Calculated properties

Formula; Symmetry; Theory; Volume [Å³ per atom]
Mo5W7; C2/m; PET-OMat-S (machine-learned potential); 16
AlO (aluminum monoxide); I4/mmm; HSE06 hybrid DFT; 13